Simulation summary

PET-OMat-S (machine-learned potential) predicts that TiNbW2Co8 in P3m1 has an elastic stiffness c44 of 73.55 GPa, a VRH Poisson's ratio of 0.298, a longitudinal sound velocity v_l (polycrystalline) of 5.540 km/s, a speed of sound (shear waves, polycrystal) of 2.972 km/s and a Debye temperature (elastic) of 429.0 K. In experiments on WTe2 (Pmn21), the Young's modulus is 149.1 GPa (monolayer). optB88-vdW gives 2H-WTe2 in P63/mmc a polycrystalline shear modulus in the Voigt-Reuss-Hill approximation of 24.80 GPa, a polycrystalline Young's modulus (Hill) of 61.27 GPa, an elastic stiffness c11 of 125.4 GPa, an elastic stiffness c12 of 32.20 GPa and an elastic stiffness c13 of 11.49 GPa.